Simulation summary

K₂NaUTe₄ (P2/m) by r2SCAN+rVV10 shifted to the HSE06 gap => refractive index at 589 nm (along b) 2.36, refractive index at 589 nm (at 53° from a) 2.40, refractive index at 589 nm (at 35° from c) 3.07
FrPbBiCl6 (P312) by r2SCAN+rVV10 shifted to the HSE06 gap => refractive index at 589 nm (across c) 1.88, refractive index at 589 nm (along c) 1.87